Calculated properties

transition-state theory on ωB97M-V//r²SCAN+rVV10 predicts that the reaction Ru(chd)(CO)2* + H2 → Ru(chd)(CO)2(H2) (which leaves the surface) on hydroxylated monoclinic ZrO2(-111), with 4.5 bridging OH per nm², carrying the product of Ru(chd)(CO)3 → Ru(chd)(CO)2* + CO (surface cell area 1.33 nm², p = 10 Pa) (remark: not checked against measurements) has an Arrhenius activation energy E$_a$ with the adsorbed state as initial state, T = 250 °C of 0.81 eV, a log10 of the surface reaction rate constant relative to the adsorbed state, k in s⁻¹, T = 250 °C of 4.6, a log10 of the reverse rate constant in s⁻¹ at 250 °C of 8.7, an Arrhenius activation energy for desorption of the gaseous product at 250 °C of 0.61 eV, a common logarithm of k$_{des}$ in s⁻¹ for the volatile product at 250 °C of 11.8 and a log10 of the reactive sticking coefficient at 250 °C of -8.1.